Simulation summary

1. TiMnAlGa (I4/mmm): PBEsol+SOC calculated band gap 0.00 eV